When YAuAgIn [Imm2] is calculated with SevenNet-l3i5 (machine-learned potential), the VRH shear modulus G is 14.47 GPa, the E_VRH is 41.15 GPa, the Hill-averaged Poisson ratio is 0.422, the longitudinal wave velocity of the polycrystalline aggregate is 3.298 km/s, the polycrystalline transverse sound velocity is 1.210 km/s and the Debye temperature (elastic) is 147.4 K.
We ran PET-OMat-S (machine-learned potential) on CsK3Mg2Pb2 [Pm] and found that its VRH shear modulus G is 5.83 GPa, its E_VRH is 14.75 GPa and its Hill-averaged Poisson ratio is 0.265.
When Zr2S3Se [Pmn2_1, No. 31] is calculated with PET-MAD-S 1.6+D3(BJ) (machine-learned potential), the VRH shear modulus G is 20.12 GPa, the E_VRH is 50.70 GPa and the Hill-averaged Poisson ratio is 0.260.
When SrMg5In6 [Cmmm, No. 65] is calculated with PET-OMat-S (machine-learned potential) (remark: doubtful: it relaxed to a cell whose proportions differ from the given one's by over 8%), the VRH shear modulus G is 12.12 GPa, the E_VRH is 32.51 GPa, the Hill-averaged Poisson ratio is 0.342, the longitudinal wave velocity of the polycrystalline aggregate is 3.205 km/s, the polycrystalline transverse sound velocity is 1.572 km/s and the Debye temperature (elastic) is 178.9 K.
When IrCoRhAl4 [Amm2, No. 38] is calculated with MACE-MPA-0 (machine-learned potential), the VRH shear modulus G is 86.53 GPa, the E_VRH is 221.5 GPa, the highest zone-center phonon frequency of the computed cell is 359.1 cm⁻¹, the excess enthalpy over a mechanical mixture of Cmmm IrRh2Al4 and Cmmm IrCo2Al4 is 8.500 meV/atom, the Hill-averaged Poisson ratio is 0.280 and the longitudinal wave velocity of the polycrystalline aggregate is 6.108 km/s.
When MgCdZnS3 [Imm2, No. 44] is calculated with PET-OMat-S+D3(BJ) (machine-learned potential), the VRH shear modulus G is 21.30 GPa, the E_VRH is 57.53 GPa, the Hill-averaged Poisson ratio is 0.350, the longitudinal wave velocity of the polycrystalline aggregate is 4.984 km/s, the polycrystalline transverse sound velocity is 2.393 km/s and the Debye temperature (elastic) is 285.1 K.
We ran MACE-MPA-0 (machine-learned potential) on Hf2AgCu [P4mm, No. 99] and found that its VRH shear modulus G is 55.85 GPa, its E_VRH is 146.2 GPa, its C11 is 189.8 GPa, its C12 is 104.6 GPa, its C13 is 102.7 GPa and its C33 is 153.2 GPa.
We ran PET-MAD-S 1.6+D3(BJ) (machine-learned potential) on FrLuSe2 [R-3m, No. 166] and found that its VRH shear modulus G is 21.40 GPa, its E_VRH is 53.43 GPa, its C11 is 69.10 GPa, its C12 is 18.12 GPa, its C13 is 17.89 GPa and its C33 is 73.08 GPa.
We ran MACE-MPA-0 (machine-learned potential) on Ni10AlIn5 [Immm, No. 71] and found that its VRH shear modulus G is 44.76 GPa, its E_VRH is 120.5 GPa, its highest zone-center phonon frequency of the computed cell is 346.6 cm⁻¹, its excess enthalpy over a mechanical mixture of Cmmm Ni5Al3 and Cmmm Ni5In3 is 4.931 meV/atom, its Hill-averaged Poisson ratio is 0.346 and its longitudinal wave velocity of the polycrystalline aggregate is 4.648 km/s.
We ran PET-OMat-S (machine-learned potential) on Mn2FeGeN [I4/mcm, No. 140] and found that its VRH shear modulus G is 74.26 GPa, its E_VRH is 182.6 GPa, its C11 is 269.3 GPa, its C12 is 86.15 GPa, its C13 is 52.24 GPa and its C33 is 147.5 GPa.
We ran PET-OMat-S (machine-learned potential) on Al2Te5 [I4/m, No. 87] and found that its VRH shear modulus G is 16.26 GPa, its E_VRH is 34.91 GPa, its C11 is 30.96 GPa, its C12 is -7.36 GPa, its C13 is 9.71 GPa and its C33 is 54.05 GPa.
We ran PET-MAD-S 1.6 (machine-learned potential) on WMoAl2N4 [P3m1, No. 156] and found that its VRH shear modulus G is 75.51 GPa, its E_VRH is 204.1 GPa, its C11 is 334.8 GPa, its C12 is 148.3 GPa, its C13 is 159.9 GPa and its C33 is 493.7 GPa.